According to HSE03, a 2D form of Mg2Zn2Br7Cl (remark: doubtful: it includes the strain energy of another functional's geometry) has a mixing energy relative to isostructural MgZnBr4 and MgZnCl4 sheets of 4.469 meV/atom.